DFT results

DD-PBE0 on HSE06 geometries predicts that a beryllium–sulfur defect pair ($\mathrm{Be_{Al}}$–$\mathrm{S_{N}}$) in wurtzite AlN (charge +1, spin 1/2, about Cs symmetry, nucleus: Al with 4 N at 1.87 to 1.90 Å, 1.9 Å from the atom with the most spin, mean of 2 alike) has a ²⁷Al C$_{Q}$ of 4.93 MHz and a ∫(ρ↑ − ρ↓) dV over the atom's Voronoi cell of -0.001 electrons. r2SCAN on HSE06 geometries gives a calcium–copper defect pair ($\mathrm{Ca_{Al}}$–$\mathrm{Cu_{i}}$) in α-Al$_{2}$O$_{3}$ (R$\bar{3}$c) (charge +1, spin 1/2, about C1 symmetry, nucleus: Al with 6 O at 1.81 to 2.01 Å and 1 Cu at 2.23 Å, 2.23 Å from the atom with the most spin) a ²⁷Al C$_{Q}$ of -2.23 MHz and a ∫(ρ↑ − ρ↓) dV over the atom's Voronoi cell of -0.003 electrons.